## rhombohedral ScInSe2 [R-3m, no. 166], (11-20) facet, 7.7-Å-thick slab
MS2 results
remark: doubtful: it includes the strain energy of another functional's geometry
E_surf: 0.57 J/m²

## Cu2TlAlS4 [I-4]
M08-SO results
computed electronic band gap: 3.46 eV

## AuInTe2 [P21], (100) surface, 13.7 Å film
optB88-vdW results
ionization potential: 5.24 eV

## orthorhombic ordered Zr0.5Ti0.5AsTe [Imm2, no. 44], (100) facet, 5.4-Å-thick slab
TM results
electron work function: 4.08 eV